{"formula": "Ba3Zn10In", "sg": "Immm", "xc": "r2SCAN", "unscreened plasma energy of free electrons [eV]": 3.52, "least unscreened plasma energy over polarisations [eV]": 3.03, "lowest plasmon [eV]": 10.44, "plasmonic quality −ε1/ε2 at 633 nm": 0.53, "sunlight absorbed by an opaque piece [%]": 30, "daylight through a 10 nm film [%]": 22}